Computed values

underdense amorphous InGaZnO4 of density 5.24 g/cm³, O atom (bonded to 1 In, 1 Ga and 1 Zn at 1.81 to 2.07 Å), quenched, defect-free, sample ID 1; r2SCAN with semicore states (remark: such values missed their lab check; a learned potential made the glass); ¹⁷O NMR quadrupolar coupling parameter C_Q: 4.76 MHz